Calculated properties

Compound; Space group; Case; Functional; Result
rubidium platinum palladium fluoride Rb4PtPdF12; R-3m, no. 166; (0001) plane strained biaxially by -1.6%; DFT-PBE; "elastic strain energy 0.929 meV atom⁻¹; average in-plane normal stress (+ tensile, − compressive) -0.443 GPa"
intermetallic Li2MgPb; P6_3/mmc, no. 194; (10-10) plane strained biaxially by +1.2%; SevenNet-0 (machine-learned potential); "elastic strain energy 0.896 meV atom⁻¹; average in-plane normal stress (+ tensile, − compressive) 0.537 GPa"
MgZn3S2Se2; Pm; +2.4% shear strain between [001] and [100]; RPBE; "elastic strain energy 0.823 meV atom⁻¹; shear component of the stress tensor 0.466 GPa"
ordered Hf0.5Zr0.5N; C2/m, no. 12; uniaxial ε_[100] = +3%, ε⊥ = 0; PET-OMAD-S (machine-learned potential); "elastic strain energy 12.18 meV atom⁻¹; uniaxial stress (tension positive) 10.86 GPa"